With r2SCAN, we obtain for LaCo2P2 (space group P4/nmm) a CIE L* of 72, a CIELAB a* (+ red, − green) of 1, a CIELAB b* (+ yellow, − blue) of 7 and a CIELAB chroma of 7.